1. 1T-chromium ditelluride: DFT (r2SCAN) transverse speed of sound 1.42 km/s, T_Debye 151 K